Calculated properties

Calculations on Rb2PdSe2 [Immm, no. 71] with PBEsol (remark: doubtful) yield a static dielectric constant ε_0 of 10.0.

Calculations on Ga3AlPN3 [Pm, no. 6] (ε_[100] = +0.8%, uniaxial) with PBEsol yield a volume of 13.1 Å^3/atom.

Calculations on ScAlN2 [P-4m2, no. 115] (under 8 GPa) with r²SCAN yield a wavenumber of the lowest-lying optical phonon at the Brillouin zone centre (negative if imaginary) of 278.5 cm-1, an average κ_L at room temperature of 97.67 W/(m·K), a κ_lat ⊥ c at room temperature of 116.0 W/(m·K), a lattice thermal conductivity κ_L along c at room temperature of 60.93 W/(m·K) and a direction-averaged lattice contribution to the thermal conductivity at room temperature with every element isotopically pure of 97.75 W/(m·K).

Calculations on Sn2As2STe4 [P-3m1, no. 164] (in the Sn2Sb2STe4 lattice) with LAK yield a calculated band-gap energy of 0.46 eV.

With HSE06, we obtain for Al2GaP3 [R3, no. 146] a volume of 20.5 Å^3/atom.

Calculations on YRuGa [P-62m, no. 189] with r²SCAN+SOC yield a ΔH_f of -0.55 eV atom⁻¹.

With AM05, we obtain for CsCuSe [Cmcm, no. 63] (remark: doubtful: it relaxed to a cell whose proportions differ from the given one's by over 8%) a volume of 39.1 Å^3/atom.

With HSE06, we obtain for SrCd2O3 [P-3m1, no. 164] a calculated band-gap energy of 2.01 eV.